First-principles data

Calculations on ZnLaSi2 (space group P2_1/m) with DFT (PBEsol) yield a mean distance from the Si site to its first shell of neighbours of 2.446 Å.

Calculations on Si3C4 (space group C2/m) with DFT (r2SCAN) yield a mean distance from the Si site to its first shell of neighbours of 1.887 Å.

Calculations on PbSi4O9 (space group C2) with DFT (r2SCAN) yield a mean distance from the Si site to its first shell of neighbours of 1.684 Å.

With DFT (r2SCAN), we obtain for W2Si3 (space group C2/m) a mean distance from the Si site to its first shell of neighbours of 2.577 Å.

With DFT (PBEsol), we obtain for ScSi2 (space group C2/m) a mean distance from the Si site to its first shell of neighbours of 2.416 Å.